First-principles data

[r²SCAN+U+rVV10] CoSbO3 in Pca2_1, #29: largest atomic magnetic moment = 2.56 μB, μ_0M_s = 0.00 T, E(lowest non-FM order) − E(FM) = -12 meV per magnetic atom
[r²SCAN+rVV10] MnCoAsF in Pm, #6 (remark: the magnetic order is undecided): largest atomic magnetic moment = 4.35 μB, μ_0M_s = 0.27 T, Fermi-level spin polarization magnitude = 20 %, E(lowest non-FM order) − E(FM) = -20 meV per magnetic atom
[r²SCAN+U] La2VO5 in P2_1, #4: largest atomic magnetic moment = 0.75 μB, μ_0M_s = 0.00 T, E(lowest non-FM order) − E(FM) = -11 meV per magnetic atom
[DFT-r2SCAN] Nb12CrGa5C6 in Amm2: largest atomic magnetic moment = 3.25 μB, μ_0M_s = 0.00 T, Fermi-level spin polarization magnitude = 0.00 %, E(lowest non-FM order) − E(FM) = -5 meV per magnetic atom
[DFT-r2SCAN] GaNbO2 in P2_1, #4 (remark: the magnetic order is undecided): largest atomic magnetic moment = 0.17 μB, μ_0M_s = 0.02 T, Fermi-level spin polarization magnitude = 22 %
[r²SCAN+rVV10] Zn3O2Te in P1, #1: largest atomic magnetic moment = 0.12 μB, μ_0M_s = 0.01 T, Fermi-level spin polarization magnitude = 28 %
[r²SCAN+U] Ni2Te3O8 in C2/c, #15: largest atomic magnetic moment = 1.70 μB, μ_0M_s = 0.00 T, E(lowest non-FM order) − E(FM) = -8 meV per magnetic atom
[DFT-r2SCAN] Mn2PtAl in Pmn21: largest atomic magnetic moment = 3.80 μB, μ_0M_s = 0.05 T, Fermi-level spin polarization magnitude = 7 %, E(lowest non-FM order) − E(FM) = -194 meV per magnetic atom
[r²SCAN+U] Ni2TiSiO6 in P2_1/c, #14: largest atomic magnetic moment = 1.69 μB, μ_0M_s = 0.00 T, E(lowest non-FM order) − E(FM) = -1 meV per magnetic atom
[DFT-r2SCAN] Al2CrS4 in Fd-3m, #227: largest atomic magnetic moment = 3.27 μB, μ_0M_s = 0.36 T, Fermi-level spin polarization magnitude = 100 %, E(lowest non-FM order) − E(FM) = 30 meV per magnetic atom
[r²SCANh] Mg4V3O7 in R-3, #148: largest atomic magnetic moment = 2.18 μB, μ_0M_s = 0.00 T, E(lowest non-FM order) − E(FM) = -255 meV per magnetic atom
[r²SCAN+U] BiWO4 in P2_1, #4 (remark: the magnetic order is undecided): largest atomic magnetic moment = 0.55 μB, μ_0M_s = 0.14 T, E(lowest non-FM order) − E(FM) = 0.0 meV per magnetic atom
[DFT-r2SCAN] TiCr2Ir3 in P4_2/mcm, #132: largest atomic magnetic moment = 2.67 μB, μ_0M_s = 0.00 T, Fermi-level spin polarization magnitude = 0.00 %
[r²SCAN+rVV10] Ir2AsO5 in Immm (remark: the magnetic order is undecided): largest atomic magnetic moment = 0.16 μB, μ_0M_s = 0.03 T, Fermi-level spin polarization magnitude = 30 %
[r²SCAN+rVV10] GeIrF8 in Pc, #7 (remark: the magnetic order is undecided): largest atomic magnetic moment = 0.45 μB, μ_0M_s = 0.10 T, E(lowest non-FM order) − E(FM) = 0.0 meV per magnetic atom
[r²SCAN+U] HfMoO4 in P2_1/c, #14 (remark: the magnetic order is undecided): largest atomic magnetic moment = 1.20 μB, μ_0M_s = 0.32 T, E(lowest non-FM order) − E(FM) = -10 meV per magnetic atom
[r²SCAN+rVV10] FeSnAs in P-3m1, #164: largest atomic magnetic moment = 2.80 μB, Fermi-level spin polarization magnitude = 18 %
[r²SCAN+rVV10] CuInAsO5 in P4/nmm, #129 (remark: the magnetic order is undecided): largest atomic magnetic moment = 0.64 μB, μ_0M_s = 0.11 T, Fermi-level spin polarization magnitude = 100 %, E(lowest non-FM order) − E(FM) = 4 meV per magnetic atom
[r²SCAN+U] MnFeIn2O6 in Ibca, #73 (remark: the magnetic order is undecided): largest atomic magnetic moment = 4.00 μB, μ_0M_s = 0.00 T, E(lowest non-FM order) − E(FM) = -14 meV per magnetic atom
[HSE06+D3] VSe in P63/mmc: largest atomic magnetic moment = 2.41 μB, μ_0M_s = 0.00 T, E(lowest non-FM order) − E(FM) = -246 meV per magnetic atom
[r²SCAN+rVV10] Cr2GeTe3 in P2_1/m, #11 (remark: the magnetic order is undecided): largest atomic magnetic moment = 3.51 μB, μ_0M_s = 0.50 T, Fermi-level spin polarization magnitude = 82 %, E(lowest non-FM order) − E(FM) = 1 meV per magnetic atom
[DFT-HSE06] Mn2GeWO6 in P-1: largest atomic magnetic moment = 4.13 μB, μ_0M_s = 0.00 T, E(lowest non-FM order) − E(FM) = -42 meV per magnetic atom
[r²SCAN+U] Lu2Cu2O7 in Fd-3m: largest atomic magnetic moment = 0.63 μB, μ_0M_s = 0.20 T, Fermi-level spin polarization magnitude = 97 %, E(lowest non-FM order) − E(FM) = 8 meV per magnetic atom
[DFT-r2SCAN] FeIn2Si in P4/nmm: largest atomic magnetic moment = 1.92 μB, μ_0M_s = 0.00 T, Fermi-level spin polarization magnitude = 0.00 %, E(lowest non-FM order) − E(FM) = -98 meV per magnetic atom